First-principles data

Al3InN4 (Cm), +0.75% uniaxial strain along [010] by GGA-PBEsol (remark: doubtful) -> hole mass (harmonic mean over directions) 0.916 m_e
CoNiGe₂ (Pmc2₁), -1% uniaxial strain along [010] by DFT-LDA -> density of states within about 0.2 eV of the Fermi level 0.336 states/eV per atom, energy relative to the unstrained cell 0.556 meV/atom, uniaxial stress, positive in tension -1.516 GPa